Simulation summary

## cubic perovskite CsMnF3
PBE+U results
elastic Debye temperature: 346.1 K

## AgBS2 (I-42d, No. 122)
GGA-PBE results
calculated smallest direct gap: 2.237 eV